Computed values

- reaction Mo(CH3C(CH2)(CH3)N)((CH3)3CN)Cl2* → Mo((CH3)3CN)Cl2* + CH3C(CH2)(CH3)N* on Mo(110): RPBE//rev-vdW-DF2 (remark: the barrier may be far too high, as the path may not begin at the reactant's lowest pose; further bonds break past the saddle) Ea from the adsorbed reactant 0.45 eV
- CH3C(O)2CHC(CH2)O* → CH3C(O)2CHC(CH)O* + H* on Ru(10-15): r²SCAN+rVV10//rev-vdW-DF2 (remark: the same calculation in rev-vdW-DF2 missed its lab check) Ea from the adsorbed reactant 1.11 eV